{"compound": "CdPbSeTe", "space_group": "P3m1", "method": "DFT (PBE)", "orientationally averaged effective hole mass (harmonic average) [m_0]": 0.550}
{"compound": "HfZr2GeO8", "space_group": "No. 115", "system": "pressure: 10 GPa", "method": "DFT (PBE)", "orientationally averaged effective hole mass (harmonic average) [m_0]": 1.321}
{"compound": "K5LiS6", "space_group": "No. 38", "method": "DFT (PBE)", "orientationally averaged effective hole mass (harmonic average) [m_0]": 2.223}
{"compound": "cubic CaZrO3", "method": "WC", "remark": "doubtful", "orientationally averaged effective hole mass (harmonic average) [m_0]": 1.264}
{"compound": "ordered MoSe1.5Te0.5", "space_group": "No. 156", "system": "under uniaxial strain of -0.5% in the [11-20] direction", "method": "vdW-DF-C09", "orientationally averaged effective hole mass (harmonic average) [m_0]": 1.155}
{"compound": "TiO2(B)", "space_group": "C2/m", "system": "+2.4% biaxial strain in the (001) plane, other dimensions held", "method": "AM05", "remark": "doubtful", "orientationally averaged effective hole mass (harmonic average) [m_0]": 3.944, "observed": "unstrained TiO2 (anatase, I41/amd): hole mass = 0.8 m_e"}
{"compound": "CSi3O8", "space_group": "Cmmm", "method": "DFT (PBEsol)", "orientationally averaged effective hole mass (harmonic average) [m_0]": 1.337, "shear modulus (VRH average) [GPa]": 125.8, "Young's modulus E in the Hill approximation [GPa]": 322.6, "VRH Poisson's ratio": 0.282, "polycrystalline longitudinal elastic wave velocity v_l [km/s]": 10.01}
{"compound": "GaNbO4", "space_group": "Pmc21", "method": "DFT (PBE)", "orientationally averaged effective hole mass (harmonic average) [m_0]": 2.422}
{"compound": "YInGa2O6", "space_group": "P-3m1", "method": "DFT (PBEsol)", "orientationally averaged effective hole mass (harmonic average) [m_0]": 1.957}
{"compound": "cubic perovskite LaAlO3", "system": "+4.5% (111) biaxial strain", "method": "PBE+D3(BJ)", "remark": "doubtful", "orientationally averaged effective hole mass (harmonic average) [m_0]": 0.965}
{"compound": "WO3", "space_group": "No. 61", "system": "under uniaxial strain of +2% in the [001] direction", "method": "DFT (PBE)", "remark": "doubtful", "orientationally averaged effective hole mass (harmonic average) [m_0]": 1.757}
{"compound": "ordered K0.5Li0.5TaO3", "space_group": "No. 146", "system": "under uniaxial strain of +3% in the [0001] direction", "method": "DFT (PBE)", "remark": "doubtful", "orientationally averaged effective hole mass (harmonic average) [m_0]": 2.335}
{"compound": "ordered Rb0.5Li1.5O", "space_group": "No. 164", "method": "DFT (PBE)", "orientationally averaged effective hole mass (harmonic average) [m_0]": 6.512}
{"compound": "ordered Cs3OBr0.5I0.5", "space_group": "No. 123", "method": "DFT (PBEsol)", "orientationally averaged effective hole mass (harmonic average) [m_0]": 0.938}
{"compound": "YSc2Ga3N6", "space_group": "No. 156", "system": "pressure: 6 GPa", "method": "DFT (PBEsol)", "orientationally averaged effective hole mass (harmonic average) [m_0]": 0.637}
{"compound": "ordered Hf0.25Ti0.75O2", "space_group": "No. 8", "system": "+2% (100) biaxial strain", "method": "DFT (PBE)", "orientationally averaged effective hole mass (harmonic average) [m_0]": 1.341}
{"compound": "ZrGeO4", "space_group": "No. 119", "method": "DFT-LDA", "remark": "doubtful", "orientationally averaged effective hole mass (harmonic average) [m_0]": 5.243}
{"compound": "ordered In0.75Ga0.25Se", "space_group": "No. 156", "system": "under uniaxial strain of -0.5% in the [1-100] direction", "method": "PBE+D3(BJ)", "orientationally averaged effective hole mass (harmonic average) [m_0]": 0.128, "E_strained − E_unstrained [meV atom⁻¹]": 0.121, "longitudinal stress in uniaxial tension (+) or compression (−) [GPa]": -0.287}
{"compound": "β-CsPbI3", "system": "-2% (001) biaxial strain", "method": "DFT (PBE)", "orientationally averaged effective hole mass (harmonic average) [m_0]": 0.245, "E_strained − E_unstrained [meV atom⁻¹]": 3.711, "mean in-plane stress σ_∥ (positive = tensile) [GPa]": -0.602}
{"compound": "ZrSiC2", "space_group": "No. 186", "system": "-2% (10-10) biaxial strain", "method": "DFT (PBEsol)", "remark": "doubtful: the k-points may have missed a band edge, or a crossing of bands", "orientationally averaged effective hole mass (harmonic average) [m_0]": 0.272}
{"compound": "W3MoS6Se2", "space_group": "P3m1", "system": "+3% uniaxial strain along [11-20], other dimensions held", "method": "PBE+D3(BJ)", "orientationally averaged effective hole mass (harmonic average) [m_0]": 0.677, "E_strained − E_unstrained [meV atom⁻¹]": 10.44, "longitudinal stress in uniaxial tension (+) or compression (−) [GPa]": 6.242}
{"compound": "Ag2TaNbO6", "space_group": "R-3", "system": "+2% uniaxial strain along [0001]", "method": "mBJ", "remark": "doubtful", "orientationally averaged effective hole mass (harmonic average) [m_0]": 1.872}
{"compound": "In2GaAlP4", "space_group": "R3m", "method": "TPSS", "orientationally averaged effective hole mass (harmonic average) [m_0]": 0.206}
{"compound": "ordered In2Si0.5Ge1.5O7", "space_group": "No. 166", "method": "r2SCAN meta-GGA", "remark": "doubtful", "orientationally averaged effective hole mass (harmonic average) [m_0]": 3.886}
{"compound": "CaFCl", "space_group": "P4/nmm", "system": "+0.75% biaxial strain in the (001) plane", "method": "r2SCAN+D3(BJ)", "remark": "doubtful", "orientationally averaged effective hole mass (harmonic average) [m_0]": 1.828}
{"compound": "ordered Sn0.75Si0.25C", "space_group": "No. 215", "method": "GLLB-SC", "orientationally averaged effective hole mass (harmonic average) [m_0]": 0.563}
{"compound": "Cd5HgSe5Te", "space_group": "No. 156", "method": "LAK", "orientationally averaged effective hole mass (harmonic average) [m_0]": 0.270}
{"compound": "Ba2SrZr3O9", "space_group": "No. 25", "method": "vdW-DF-cx", "remark": "doubtful", "orientationally averaged effective hole mass (harmonic average) [m_0]": 1.365}
{"compound": "Al2AsSb", "space_group": "R3m", "method": "LAK", "orientationally averaged effective hole mass (harmonic average) [m_0]": 0.227}
{"compound": "Sc3InAlN5", "space_group": "Cm", "system": "+1.2% biaxial strain in the (100) plane", "method": "DFT (PBEsol)", "orientationally averaged effective hole mass (harmonic average) [m_0]": 0.468}
{"compound": "CuZn2AlSe4", "space_group": "No. 121", "method": "DFT-LDA", "orientationally averaged effective hole mass (harmonic average) [m_0]": 0.266, "shear modulus (VRH average) [GPa]": 31.89, "Young's modulus E in the Hill approximation [GPa]": 83.70, "elastic constant C11 [GPa]": 101.1, "elastic constant C12 [GPa]": 60.36}
{"compound": "cubic Rb2SiF6", "space_group": "Fm-3m", "system": "+1% uniaxial strain along [001]", "method": "DFT (PBEsol)", "remark": "doubtful", "orientationally averaged effective hole mass (harmonic average) [m_0]": 7.927}